First-principles data

Within r2SCAN on HSE06 geometries, the F–vacancy complex (F_i–V_Ga) in wurtzite gallium nitride (#186) (charge +1, spin 3/2, about C3v symmetry, nucleus: Ga with 4 N at 1.94 to 1.96 Å, 4.71 Å from the atom with the most spin, mean of 6 alike) (remark: a state with opposed spins is lower; the ground state is unsure; the isotropic part lacks core polarization; in a test radical the isotropic part was over 25% off the all-electron value) is found to have a ⁶⁹Ga isotropic hyperfine coupling of 1.90 MHz and an anisotropic part (A∥ − a_iso)/2 of the ⁶⁹Ga hyperfine interaction of 0.81 MHz.